Computed values

rMS-RPBEl run on strontium copper indium selenide SrCuInSe3 (space group P21/m), (010) surface, 10.1 Å thick finished: calculated E_g = 1.20 eV
r²SCAN run on γ-titanium aluminide, Cu on the Al site, 1 of 16 replaced finished: electronic DOS in a window of about ±0.4 eV centered on the Fermi energy = 0.838 states/eV per atom
optB88-vdW run on Ti5MoBi2 (space group I4/mmm), Ta substituting for Ti (14-fold site), 1 in 20 finished: electronic DOS in a window of about ±0.4 eV centered on the Fermi energy = 0.930 states/eV per atom
r²SCAN run on magnesium rhodium silicide MgRh6Si4 (space group P-6m2), As on the Si site (9-fold site), 1 of 12 replaced finished: electronic DOS in a window of about ±0.4 eV centered on the Fermi energy = 0.354 states/eV per atom
r²SCAN run on MnRh6Cd4In (space group Amm2) finished: electronic DOS in a window of about ±0.4 eV centered on the Fermi energy = 0.719 states/eV per atom, spin polarization ratio near the Fermi energy = 13.54 %, maximum spin magnetic moment on a single atom = 4.051 Bohr magnetons, alloy formation enthalpy from the Cmmm parent compounds MnRh6In5 and MnRh6Cd5 = -13.06 meV/atom
HSE06 run on Sc6P3As2Sb (space group P-1), Hf substituting for Sc (next to 2 As, 3 P and 1 Sb), 1 in 18 finished: substitutional energy = 0.44 eV
PBEsol run on RbCuCl3 (space group I4/mcm), (100) surface, 3.5 Å film finished: calculated E_g = 0.00 eV
HSE06 run on Pt3Ni7 (space group Pmm2), (110) surface, 4.2 Å film finished: calculated E_g = 0.00 eV
mBEEF run on TiSnS2Se2 (space group Cm) (remark: doubtful: the average over energy may be far from the value at the Fermi level itself, and can even change the other way) finished: electronic DOS in a window of about ±0.4 eV centered on the Fermi energy = 0.155 states/eV per atom
r²SCAN run on MnP-type vanadium monosulfide, (010) surface, 9.5 Å thick finished: mean nearest-neighbour (NN) spacing = 2.268 Å, film thickness t from the outermost nuclear positions = 8.464 Å, minimum distance between any two atoms = 2.190 Å
PBEsol run on Ag2SnSTe2 (space group Cm), Se substituting for Te, 1 in 12 finished: calculated energy gap between occupied and unoccupied states = 0.000 eV
PBEsol run on Ga4Al2N5P (space group Cm), C on the P site, 1 of 6 replaced (remark: doubtful) finished: net spin magnetic moment per cell = 0.333 Bohr magnetons, maximum spin magnetic moment on a single atom = 0.096 Bohr magnetons
HSE06 run on Sr2TlSbO6 (space group R-3), Ge on the Tl site, 1 of 4 replaced finished: substitutional energy = -1.76 eV
HSE06 run on VW5Mo6 (space group Immm), (001) surface, 13.3 Å film finished: calculated E_g = 0.00 eV
r²SCAN run on Zr3N2 (space group R3m), (11-20) surface, 6.4 Å film finished: calculated E_g = 0.00 eV
r²SCAN run on intermetallic Ag2Cu5 (space group R-3m) finished: ΔH_f = 0.11 eV per atom
r²SCAN run on In2Ga3AsSb4 (space group R3m) finished: lattice parameter a = 4.393 Å, cell parameter along the c axis = 53.89 Å, crystal density = 5.535 g/cm³, mean nearest-neighbour (NN) spacing = 2.633 Å, minimum distance between any two atoms = 2.460 Å
r²SCAN run on chromium gallium carbide MAX phase, Sc on the Cr site, 1 of 16 replaced (remark: doubtful) finished: electronic DOS in a window of about ±0.4 eV centered on the Fermi energy = 0.517 states/eV per atom, spin polarization ratio near the Fermi energy = 40.40 %, net spin magnetic moment per cell = 17.03 Bohr magnetons, maximum spin magnetic moment on a single atom = 2.305 Bohr magnetons
r²SCAN+D3(BJ)-ATM run on strontium calcium sulfide Sr3CaS4 (space group P4/mmm) finished: calculated E_g (direct) = 2.854 eV
r²SCAN run on Sc4CS3 (space group I4/mmm) finished: electronic DOS in a window of about ±0.4 eV centered on the Fermi energy = 0.340 states/eV per atom, G_VRH = 80.79 GPa, isotropic Young's modulus in the Voigt–Reuss–Hill (VRH) scheme = 195.0 GPa, elastic stiffness constant C11 = 270.1 GPa, elastic stiffness constant C12 = 38.48 GPa, elastic stiffness constant C13 = 40.87 GPa
LDA run on AgP2BiSe6 (space group R-3), two-dimensional (2D) nanosheet, layer count 1 finished: effective mass of electrons = 0.19 mₑ
r²SCANh run on lithium lanthanum iron oxide LiLa2FeO6 (space group R-3) (remark: not the ground state) finished: calculated width of the largest electronic gap close to E_F = 2.275 eV, calculated energy gap between occupied and unoccupied states = 2.275 eV, maximum spin magnetic moment on a single atom = 2.611 Bohr magnetons
PET-OMat-S (machine-learned potential) run on intermetallic Ta2MnFe (space group Fm-3m) finished: mean atomic volume = 14.4 Å3/atom
HSE06 run on CaAuAl4Ge2 (space group R-3m), neutral C interstitial, 32-atom cell finished: electronic DOS in a window of about ±0.4 eV centered on the Fermi energy = 0.193 states/eV per atom